Simulation summary

formula	symmetry	case	method	remark	defect formation energy [eV]
Mg4SnSiO8	P3m1	neutral O vacancy (site 4 of 4), 42-atom cell, from the pure elements	r2SCAN	-	3.5
Ti₂WIn	P4/mmm, #123	Ti_In⁰, 32-atom cell, from the pure elements	PBEsol	-	1.1
In₇As₅Sb₂	Cm, #8	V_Sb⁰ (site 1 of 2), 42-atom cell, from the pure elements	r2SCAN+SOC	doubtful: it includes the strain energy of another functional's geometry	2.0
Y₈SiTe₃Se₃	R3̄m, #166	Se_Te⁰, 30-atom cell, from the pure elements	PBEsol	-	-0.9
Mo₂SSe₂Te	Pmn2₁, #31	V_Mo⁰ (next to 3 S and 3 Se), 24-atom cell, from the pure elements	PET-OMAD-S (machine-learned potential)	doubtful: it includes the strain energy of another functional's geometry	5.3
Tl₅Te₂Br	I4/mcm, #140	Tl_Te⁰, 32-atom cell, from the pure elements	PET-MAD-S 1.6 (machine-learned potential)	-	2.2
Zn3Al2Te6	R3	neutral Zn vacancy, 33-atom cell, from the pure elements	r2SCAN	-	1.9
CaAuAl	Pnma, #62	Au_Ca⁰, 24-atom cell, from the pure elements	rev-vdW-DF2	doubtful: it includes the strain energy of another functional's geometry	1.4
Fe₉Pt₂Ni	P4/mmm, #123	Fe_Pt⁰, 48-atom cell, from the pure elements	r2SCAN	doubtful: it includes the strain energy of another functional's geometry	0.9
SrPdF₆	R3̄, #148	Srᵢ⁰, 32-atom cell, from the pure elements	r2SCAN+rVV10	-	-7.3
TaW₃S₇Se	Cm, #8	Wᵢ⁰, 24-atom cell, from the pure elements	SG4	doubtful: it includes the strain energy of another functional's geometry	1.5
Ca₂RhIn₃	R3̄m, #166	In_Rh⁰, 24-atom cell, from the pure elements	PBEsol	doubtful: the cell, or its vacuum, may be too small for this result	0.5
Sb2S3	-	neutral Sb vacancy (site 2 of 2) in a sheet, 30-atom cell, S-rich	HSE06	doubtful: it includes the strain energy of another functional's geometry	1.6
RuPt₂CuAl₂	P4̄m2, #115	V_Cu⁰, 24-atom cell, from the pure elements	MACE-MPA-0 (machine-learned potential)	doubtful: it relaxed to a cell whose proportions differ from the given one's by over 8%	0.8
Hf2GeSiO8	Cmmm	neutral O vacancy (next to 1 Ge, 1 Hf and 1 Si), 24-atom cell, from the pure elements	r2SCAN	doubtful	4.0
Sc₂In₃Ga₃N₈	P3m1, #156	V_In⁰ (site 1 of 3), 48-atom cell, from the pure elements	PBEsol	-	6.4